Simulation summary

1. the aqueous equilibrium [HfCl2(OH)2(H2O)2] + Cl⁻ + H⁺ ⇌ [HfCl3(OH)(H2O)2] + H2O: ωB97M-V/SMD//B3LYP-D4 with 12 explicit outer waters (remark: not checked against measurements, and ωB97M-V/SMD's mean absolute error on binding constants is 1.8 log units) log K at 25 °C -0.4, ΔG°_rxn(25 °C) 2.1 kJ/mol
2. ligand-exchange equilibrium [SbF2(OH)4]⁻ + HF ⇌ [SbF3(OH)3]⁻ + H2O in water: DLPNO-CCSD(T)/CBS//B3LYP-D4 plus ωB97M-V/SMD solvation with no outer waters (remark: not checked against measurements, and ωB97M-V/SMD's mean absolute error on binding constants is 8.1 log units) log K at 25 °C 6.2
3. complex formation in water (HF + [MoO2F4]²⁻ → [MoOF5(OH)]²⁻): r2SCAN-D4/SMD//B3LYP-D4 with 12 explicit outer waters (remark: not checked against measurements, and ωB97M-V/SMD's mean absolute error on binding constants is 1.8 log units) log K at 25 °C -14.8
4. the aqueous equilibrium [Hf(OH)2(H2O)6]²⁺ + H3PO4 ⇌ [Hf(HPO4)(H2O)6]²⁺ + 2 H2O, ligand, in any protonation state: phosphate: ωB97M-V/SMD//B3LYP-D4 with 12 explicit outer waters (remark: not checked against measurements, and ωB97M-V/SMD's mean absolute error on binding constants is 1.8 log units) log K at 25 °C 7.4, ΔG°_rxn(25 °C) -42.3 kJ/mol
5. the aqueous equilibrium [Ru(OH)4(H2O)2] + H2O2 ⇌ [Ru(HO2)(OH)3(H2O)2] + H2O, ligand, in any protonation state: peroxide: r2SCAN-D4/SMD//B3LYP-D4 with no outer waters (remark: not checked against measurements, and ωB97M-V/SMD's mean absolute error on binding constants is 8.1 log units) log K at 25 °C 6.9
6. reaction [VO(OH)3] + C6H6O2 ⇌ [VO(C6H5O2)(OH)2] + H2O in aqueous solution, ligand, in any protonation state: catecholate: r2SCAN-D4/SMD//B3LYP-D4 with no outer waters (remark: not checked against measurements, and ωB97M-V/SMD's mean absolute error on binding constants is 8.1 log units) log K at 25 °C -1.1
7. the aqueous equilibrium [GeCl(OH)4]⁻ + Cl⁻ + H⁺ ⇌ [GeCl2(OH)3]⁻ + H2O: r2SCAN-D4/SMD//B3LYP-D4 with no outer waters and a literature proton hydration energy (remark: not checked against measurements, and ωB97M-V/SMD's mean absolute error on binding constants is 8.1 log units) log K at 25 °C 7.7
8. ligand substitution [Zr(OH)2(H2O)6]²⁺ + C2H5NO2 ⇄ [Zr(C2H5NO2)(OH)2(H2O)4]²⁺ + 2 H2O in aqueous medium, ligand, in any protonation state: glycinate: r2SCAN-D4/SMD//B3LYP-D4 with 12 explicit outer waters (remark: not checked against measurements, and ωB97M-V/SMD's mean absolute error on binding constants is 1.8 log units) log K at 25 °C 0.4